{"formula": "TaNbN", "sg": "P4/nmm", "xc": "PBEsol", "electronic density of states near the Fermi level (within about 0.2 eV) [states/eV per atom]": 0.539}